DFT results

formula	symmetry	theory	result
Ti4Ta2Nb2W	P-1	DFT-r2SCAN	Bader volume averaged over Ti sites 12.3 Å³; Bader volume averaged over Ta sites 20.7 Å³; Bader volume averaged over Nb sites 20.7 Å³; Bader volume averaged over W sites 24.2 Å³
NaSc(CN₂)₂	#60	DFT-r2SCAN	Bader volume averaged over Na sites 8.6 Å³; Bader volume averaged over Sc sites 8.9 Å³; Bader volume averaged over C sites 6.7 Å³; Bader volume averaged over N sites 17.6 Å³
CeMgPa2O8	I-4m2	DFT-r2SCAN	Bader volume averaged over Ce sites 14.6 Å³; Bader volume averaged over Mg sites 5.3 Å³; Bader volume averaged over Pa sites 14.8 Å³; Bader volume averaged over O sites 12.7 Å³
Ti₁₀CrBi₄Sb	#97	DFT-r2SCAN	Bader volume averaged over Ti sites 13.6 Å³; Bader volume averaged over Cr sites 19.0 Å³; Bader volume averaged over Bi sites 30.6 Å³; Bader volume averaged over Sb sites 27.8 Å³